Computed values

r2SCAN molecular dynamics predicts that the recoil ejection of F from the surface of fluorinated (001) surface of monoclinic HfO<sub>2</sub>, 7.6 bridging F per nm², with 5.7 O per nm² subsequently replaced by 2 F each (one trajectory with 16.62 eV imparted along the outward normal to F lying 2.37 Å below the uppermost atom and held to the surface by 3 F-Hf bonds, 1.06 nm² surface cell at 0 K) has a F rise (t = 44.93 fs) of 3.56 angstrom, a F rise (t = 55.16 fs) of 4.01 angstrom and a F rise (t = 67.64 fs) of 4.52 angstrom.
r2SCAN+rVV10 predicts that pyridine adsorbed on GaN(10-10), with one OH on each top Ga and one H on each top N (intact molecule, surface coverage 1.01 nm^-2) has a net Bader charge of the adsorbate of 0.05 e and a change in vacuum level on adsorption of -0.59 eV.
PBEsol on r2SCAN+rVV10 geometries predicts that a free-standing (0001) film of 6 cation layers cut from wurtzite (P63mc) ZnO (2×2 cell, with 1 × (F⁻ added on the positive face and H⁺ added on the negative face) per 36 Å² cell) (remark: not checked against measurements; unsure, as the film's gap is nearly or fully closed in r2SCAN+rVV10; sensitive to the arrangement of H) has a vacuum level difference between the polar faces (positive minus negative) of -2.05 eV.
rev-vdW-DF2 gives the reaction Ru(hfac)2(CO)2* → Ru(CF3C(O)CC(CF3)O)(hfac)(CO)2* + H* on Ru(0001) precovered with 0.6 hfac per nm² (1.59 nm² cell, hfac: hexafluoroacetylacetonate) a C–H distance in the transition state, breaking bond of 1.71 angstrom, a magnitude of the TS imaginary frequency with the slab atoms held fixed of 929 cm^-1, a net charge on the adsorbate at the saddle point (Bader partitioning) of -1.89 e and a zero-point vibrational energy correction to the forward reaction barrier of -0.18 eV.
r2SCAN + Kubo-Greenwood on PBEsol geometries gives niobium atoms randomly occupying aluminum lattice sites in CuAl<sub>2</sub> (space group I4/mcm, no. 140) (9% of Al sites, equivalent to 6.2 per 100 total lattice sites, no thermal vibrations, isotropic average) a residual electrical resistivity of 83.9 μΩ-cm and a residual resistivity per unit defect concentration of 14 μΩ cm per % of sites.
r2SCAN-D4//ωB97X-D3(BJ) gives the gas-phase abstraction WH2Cp2 + O → WHCp2 + OH (remark: the same calculation in ωB97M-V missed its lab check on activation energies; the saddle lies below the separated products; strong spin-orbit coupling is left out) a H(TS) − H(separated reactants) at 298 K on the triplet (S = 1) surface of -210.6 kJ mol⁻¹.
r²SCAN gives chromium incorporated on the zinc sublattice in MgZnO<sub>2</sub> (space group Pmc2<sub>1</sub>, no. 26) (ordered phase of the alloy) a shortest Cr–O bond length, q = +1 of 1.91 angstrom, a displacement of Cr from the lattice site in charge state +1 of 0.09 angstrom, a shortest Cr–O bond length, q = 0 of 1.98 angstrom and a displacement of Cr from the lattice site in charge state 0 of 0.19 angstrom.
r²SCAN gives an O atom (neighbours Ga at 1.98 Å (which has 5 O), In at 2.14 Å (5 O), In at 2.18 Å (6 O), In at 2.27 Å (6 O)) in amorphous oxide of In and Ga in the atomic ratio 2:1 (pristine, quenched model 8) (remark: not checked against measurements; a learned potential made the glass) an initial-state O 1s core-level shift (CLS) from the mean O binding energy in the defect-free film of -0.05 eV.